First-principles data

r²SCAN run on Ga2AlN2P (space group P3m1), at 5 GPa finished: average volume per atom = 13.4 Å3/atom
SevenNet-l3i5 (machine-learned potential) run on orthorhombic Mn5FeC2 (space group #31), at 4 GPa finished: average volume per atom = 9.1 Å3/atom
GGA-PBEsol run on trigonal GaAlPAs (space group #156) finished: average volume per atom = 21.5 Å3/atom
GGA-PBEsol run on tetragonal YZr4TiGe4 (space group #83) finished: average volume per atom = 19.0 Å3/atom